triclinic Ag3O3Sc (P-1); PET-MAD, harmonic, on a structure that the potential relaxed and DFT didn't; lowest optical phonon at Γ (negative if imaginary) by a learned potential 6 cm⁻¹; highest phonon at Γ without the LO shift by a learned potential 674 cm⁻¹; lowest phonon among the waves that double the cell (negative if imaginary) by a learned potential -15 cm⁻¹; most imaginary phonon (negative, or 0 if there is none) by a learned potential -15 cm⁻¹; top of the phonon spectrum by a learned potential 674 cm⁻¹
triclinic MgMo2Se7 (P1); a learned potential, harmonic, on a structure that the potential relaxed and DFT didn't; lowest optical phonon at Γ (negative if imaginary) by a learned potential 7 cm⁻¹; highest phonon at Γ without the LO shift by a learned potential 365 cm⁻¹; lowest phonon among the waves that double the cell (negative if imaginary) by a learned potential -17 cm⁻¹; most imaginary phonon (negative, or 0 if there is none) by a learned potential -17 cm⁻¹; top of the phonon spectrum by a learned potential 399 cm⁻¹